According to r2SCAN ΔSCF on r2SCAN+rVV10 geometries, a surface Ga atom (bonded to 3 O, and to Cl of the adsorbate; 0.3 Å below the adsorbate-free surface's top heavy atom) beside reacted MoO2Cl2 (split into ClMoO2 (on Ga and O) and Cl (on Ga)) on bare β-Ga2O3(010) (coverage 0.73 per nm²) (remark: its lab check passed, but had no case like this; the surface is metastable, as it has a lower form; its calibration, in a metal, may not carry over; other products may be lower) has a Ga 2p3/2 BE (vs. E_vac of the adsorbate-free surface, one-point calibration to experiment) of 1123.27 eV.
According to r2SCAN ΔSCF on r2SCAN+rVV10 geometries, a surface Ga atom (bonded to 3 As, and to F of the adsorbate; 0.3 Å below the adsorbate-free surface's top heavy atom) beside the adsorbed product of the step WF6 → WF5* + F* on bare GaAs(110) surface (coverage 0.74 per nm²) (remark: its lab check passed, but had no case like this; its calibration, in a metal, may not carry over; the product may have lower forms; less sure, as electrons probably drifted into a level that the hole pulls down) has a Ga 2p3/2 BE (vs. E_vac of the adsorbate-free surface, one-point calibration to experiment) of 1121.80 eV.
At the r2SCAN ΔSCF on r2SCAN+rVV10 geometries level, a Ga atom (bonded to 2 C and Cl, and to O of the surface) of intact adsorbed GaMe2Cl on α-cristobalite SiO2(101) surface with 4.9 single silanol groups per nm² (coverage 0.61 per nm²) (remark: its lab check passed, but had no case like this; its calibration, in a metal, may not carry over) shows a Ga 2p3/2 BE (vs. E_vac of the adsorbate-free surface, one-point calibration to experiment) of 1123.14 eV.